Calculated properties

In the lab, bulk MgF2 (P42/mnm) shows a band gap of 12.2 eV. r2SCAN predicts that the (101) surface of rutile MgF2 in P42/mnm (12.8 Å film) has a computed lowest direct bandgap of 7.086 eV.
PBEsol gives a (0001)-oriented surface of Au4In2Sb in R-3m, #166 (13.2 Å thick) a surface energy of 1.08 J m-2.
rVV10 gives neutral v_Te (site 1 of 4) in HfTe8VZr2 in P2/m, #10 (periodic cell with 24 atoms) an electronic density of states near the Fermi level (within about 0.4 eV) of 0.410 states/eV per atom, a spin polarization near the Fermi level of 41.82 %, a net spin magnetic moment per cell of 3.986 μB and a maximum spin magnetic moment on a single atom of 1.936 μB.
r2SCAN predicts that neutral V_Al (site 4 of 4) in Al5As8Ga3 in Cm, #8 (32-atom supercell, referenced to the pure elements) has a ΔE_f of 4.43 eV.
r2SCAN predicts that Mo substituting for Nb in NbVO5 in Pmn21 (12.5% Mo) has a net spin magnetic moment per cell of 1 μB.
r2SCAN+D3(BJ)-ATM gives neutral V_Ag in Ag2Rb2Se4Th in C2/m, #12 (27-atom supercell, referenced to the pure elements) a ΔE_f of 1.13 eV.
r2SCAN gives a (100) film of ZnIn8 (about 10 Å thick ({110} on the underlying cubic axes), with Hg for the outermost In) an electron work function of 4.10 eV.
r2SCAN predicts that Sb substituting for Ge in Mg2YCu2Ge2 in R-3m (1 in 8) has an a-axis lattice constant of 4.239 Å, a lattice constant c of 24.46 Å, a mean distance between the dopant and its 3 nearest neighbours of 2.550 Å and a ΔV_atom/V_atom of 1.767 %.